First-principles data

| Crystal | Space group | System | Theory | Result |
|---|---|---|---|---|
| trigonal Ga₂SiTe | P3m1 | (112̄0) surface plane, 8.3 Å thick | DFT-PBE | nearest-neighbor distance averaged over all atoms 2.502 angstrom; film thickness (nucleus to nucleus) 6.975 angstrom; shortest interatomic distance d_min 2.396 angstrom |
| SnPb2Se2Te | Immm | (100) surface, 6.5 Å film | DFT-PBEsol | nearest-neighbor distance averaged over all atoms 2.936 angstrom; film thickness (nucleus to nucleus) 4.584 angstrom; shortest interatomic distance d_min 2.833 angstrom |
| orthorhombic TiGeSi | Fdd2 | (010) surface plane, 10.7 Å thick | DFT (LDA) | nearest-neighbor distance averaged over all atoms 2.549 angstrom; film thickness (nucleus to nucleus) 8.784 angstrom; shortest interatomic distance d_min 2.519 angstrom |
| Ti3Pb | - | (0001) film, about 10 Å thick, with Sn for the outermost Pb | DFT-PBEsol | nearest-neighbor distance averaged over all atoms 2.782 angstrom; thickness t measured between outermost atomic centres 7.530 angstrom; distance from a substituted site to the nearest host atom in the film 2.970 angstrom |